We ran r2SCAN meta-GGA on TaPO5 in C2/c ((100) plane strained biaxially by -2.4%) and found that its energy difference ΔE with respect to the unstrained lattice is 11.39 meV/atom and its average in-plane stress (tensile positive) is -5.700 GPa.
We ran MACE-MPA-0 (machine-learned potential) on ZrW2TiSi4 in Pm ((001) plane strained biaxially by -1.5%) (remark: doubtful: it relaxed to a cell whose proportions differ from the given one's by over 8%) and found that its energy difference ΔE with respect to the unstrained lattice is 3.729 meV/atom and its average in-plane stress (tensile positive) is -2.617 GPa.
When Li4Mg in C2/m (-1.5% biaxial strain in the (001) plane) is calculated with MACE-MPA-0 (machine-learned potential), the energy difference ΔE with respect to the unstrained lattice is 1.316 meV/atom and the average in-plane stress (tensile positive) is -0.693 GPa.
When Ga2AlP3 in P3m1 ((0001) plane strained biaxially by -1.2%) is calculated with DFT (PBEsol), the energy difference ΔE with respect to the unstrained lattice is 3.600 meV/atom and the average in-plane stress (tensile positive) is -2.421 GPa.
We ran DFT (PBE) on Ca4ZnO5 in I4/mmm (uniaxial [001] strain of -0.8%) and found that its energy difference ΔE with respect to the unstrained lattice is 0.530 meV/atom and its uniaxial stress σ (positive in tension) is -1.450 GPa.
We ran SevenNet-0 (machine-learned potential) on TiZrCN in P4/mmm (uniaxial [100] strain of +1.5%) and found that its energy difference ΔE with respect to the unstrained lattice is 2.449 meV/atom and its uniaxial stress σ (positive in tension) is 4.553 GPa.
We ran r2SCAN meta-GGA on willemite-II silicon nitride in I-43d (uniaxial [111] strain of +2%) and found that its energy difference ΔE with respect to the unstrained lattice is 6.266 meV/atom and its uniaxial stress σ (positive in tension) is 10.43 GPa.
We ran PET-OMAD-S (machine-learned potential) on CdHgZnTe3 in P3m1 (uniaxial [11-20] strain of +1.6%) and found that its energy difference ΔE with respect to the unstrained lattice is 1.046 meV/atom and its uniaxial stress σ (positive in tension) is 0.653 GPa.
When NbMoPt2 in Pm (+2% biaxial strain in the (001) plane) is calculated with MACE-MPA-0 (machine-learned potential), the energy difference ΔE with respect to the unstrained lattice is 11.90 meV/atom and the average in-plane stress (tensile positive) is 5.779 GPa.
When MgCd2HgTe4 in Cm (uniaxial [001] strain of -1.2%) is calculated with MACE-MPA-0 (machine-learned potential), the energy difference ΔE with respect to the unstrained lattice is 0.571 meV/atom and the uniaxial stress σ (positive in tension) is -0.415 GPa.
When 3C-SiC in F-43m (+3% biaxial strain in the (110) plane, other dimensions held) is calculated with DFT (PBEsol), the energy difference ΔE with respect to the unstrained lattice is 31.82 meV/atom and the average in-plane stress (tensile positive) is 15.51 GPa.
When SrAl2HfO6 in Imm2 (uniaxial [100] strain of -4.5%) is calculated with SevenNet-0+D3(BJ) (machine-learned potential), the energy difference ΔE with respect to the unstrained lattice is 17.77 meV/atom and the uniaxial stress σ (positive in tension) is -12.61 GPa.